Computed values

perovskite cell of 8 BaTiO3 units with co-substitution of 1 Ba by La and 1 Ti by Sc, 1 SQS cell, stress = 0 by PBEsol (remark: not checked against measurements) → energy with respect to 0.875 BaTiO3 + 0.125 LaScO3 in their perovskite phases -0.6 meV per formula unit